Simulation summary

At the HSEsol level, LaGe₂SbTe₅ (No. 156) (on the lattice of YGe2SbTe5) shows a computed smallest direct gap of 0.867 eV.

According to DFT-PBE, PZT 50/50 (No. 123) (at 5 GPa) has a lattice constant a of 5.690 Å, a lattice constant c of 4.059 Å, a density of 8.208 g/cm³ and a mean distance to the nearest neighbour of 2.153 Å.

According to DFT-PBE, In₂Ga₂AlN₅ (No. 20) (+1% uniaxial strain along [010]) has a volume of 13.1 Å³ per atom.

According to DFT-PBE, BaSrPdO₃ (No. 44) has a computed smallest direct gap of 0.712 eV.